[DFT-PBE] YRe4B4 (P4_2/n): shear modulus μ = 107 GPa, Young's modulus = 281 GPa
[r2SCAN+U+rVV10] K4VBr6 (Im-3m): current spin polarization along the optimal direction = 0.0 %, maximum altermagnetic spin splitting = 0.00 eV, mean altermagnetic band splitting = 0.000 eV
[r2SCAN+rVV10] DySiS3 (R-3) (remark: 4f moments left out): magnetization M = 0.00 Bohr magnetons per atom
[DFT (r2SCAN)] Mn5VO8 (F-43m): volume per atom = 11.0 Å³ per atom
[DFT (r2SCAN)] LaBeAl (P-6m2): heat of formation = -0.17 eV per atom
[DFT (r2SCAN)] VW3C3 (P3m1): volume per atom = 10.9 Å³ per atom
[DFT-PBE] BeP2N4 (I-42d): magnetization M = 0.00 Bohr magnetons per atom
[DFT (r2SCAN)] BaPbHgF6 (Imm2): density = 7.14 g/cm³, signed distance to the hull of all other phases (positive above) = 18 meV atom⁻¹, cohesive energy = 3.95 eV per atom
[DFT-PBE] NiZnSb (F-43m): density = 7.73 g/cm³, signed distance to the hull of all other phases (positive above) = -19 meV atom⁻¹, cohesive energy = 3.08 eV per atom, DOS(E_F) = 0.40 per eV per atom
[r2SCAN+rVV10] Mn5Fe2S8 (P-42m): density = 3.39 g/cm³, cohesive energy = 4.33 eV per atom
[DFT (r2SCAN)] TiOF2 (P3_121): magnetization M = 0.00 Bohr magnetons per atom
[DFT (r2SCAN)] BaSrMn2As4 (Amm2): density = 5.27 g/cm³, signed distance to the hull of all other phases (positive above) = -3 meV atom⁻¹, cohesive energy = 3.69 eV per atom
[DFT (r2SCAN)] BaPa2O6 (P4/mmm): density = 7.06 g/cm³, signed distance to the hull of all other phases (positive above) = -11 meV atom⁻¹
[hybrid DFT (HSE06)] Rb2UHfSe6 (Fm-3m): computed bandgap energy = 0.00 eV
[r2SCAN+rVV10] K3La3Te2S4 (P-3m1): heat of formation = -2.02 eV per atom
[r2SCAN+rVV10] Cs2AgAsBr6 (P4mm): heat of formation = -1.15 eV per atom
[r2SCAN+rVV10] Th2ScH6 (I4/mmm): heat of formation = -0.62 eV per atom
[r2SCAN+rVV10] Mg5As2Te2 (P-3m1): volume per atom = 23.2 Å³ per atom
[a learned potential, on a structure that the potential relaxed and DFT didn't] Zr6Fe14Co8Zn (Fm-3m): volume after relaxation with a machine-learning interatomic potential instead of DFT = 13.56 Å³ per atom, energy of formation ΔE_f from a machine-learned interatomic potential at the geometry optimized with that potential rather than DFT = -0.175 eV per atom, machine-learned force field energy above the hull of competing phases (MLFF-optimised geometry, not optimised by DFT) = 26 meV atom⁻¹
[DFT (r2SCAN)] Li4Cu2S3 (P-1): volume per atom = 16.3 Å³ per atom
[DFT (r2SCAN)] Cs2KPd3Tl4 (R3m): volume per atom = 41.2 Å³ per atom
[a learned potential, harmonic, on a structure that the potential relaxed and DFT didn't] P8Cl (C2/m): minimum optical mode frequency at Γ from a machine-learning force field (MLFF, imaginary modes negative) = 61 cm-1, maximum phonon frequency at Γ from a machine-learned interatomic potential (no NAC) = 499 cm-1, lowest cell-doubling zone-boundary phonon frequency (MLIP, imaginary modes shown as negative) = 32 cm-1, frequency of the most unstable phonon mode with a machine-learned interatomic potential (negative, or 0 if all modes are stable) = 0 cm-1, maximum phonon frequency (machine-learning potential) = 499 cm-1, mean phonon frequency ⟨ω⟩ (MLIP) = 288 cm-1
[DFT (r2SCAN)] CeNiSb (P6_3/mmc): maximum local moment m_max = 1.00 μB, magnetization = 0.00 T, absolute DOS spin polarization at E_F = 0.0 %, energy of the lowest non-ferromagnetic order relative to the ferromagnetic state = -4 meV per magnetic atom
[r2SCAN+rVV10 with independent particles and HSE06's gap] Zn2P2Se6 (R-3), gap: HSE06, wavelength: 589, thickness: 500: independent-particle electronic dielectric constant = 7.83
[r2SCAN+U] GdCrF6 (Fm-3m): maximum local moment m_max = 6.84 μB, magnetization = 0.33 T, energy of the lowest non-ferromagnetic order relative to the ferromagnetic state = -3 meV per magnetic atom
[r2SCAN+rVV10] GdTe3 (Cmcm): magnetization M = 0.00 Bohr magnetons per atom
[DFT (r2SCAN)] ZrCuSiAs-type LaMnAsO (P4/nmm): magnetization M = 0.00 Bohr magnetons per atom
[r2SCAN+U+rVV10] CrVBr4 (C2/c): magnetization M = 0.00 Bohr magnetons per atom
[DFT-PBE] HfTaSi (P4/nmm): heat of formation = -0.65 eV per atom
[DFT-PBE] Rb2LiAgTe2 (P-4m2): computed lowest direct bandgap = 1.22 eV
[DFT (r2SCAN)] CsNaCu6S4 (P-1): magnetization M = 0.00 Bohr magnetons per atom
[DFT (r2SCAN)] MgCoNi2B2 (P6_222): shear modulus μ = 105 GPa, Young's modulus = 270 GPa